Simulation summary

Within HSE06-D3(BJ)//r²SCAN+rVV10, the reaction CH3* → CH3(g) (desorption of a radical) at a surface In atom at the trench's edge on otherwise bare β2(2×4)-reconstructed InAs(001) surface (an adjacent As free of adsorbates, cell area 2.96 nm²) (remark: not checked against measurements) is found to have an energy cost of desorption of 1.38 eV.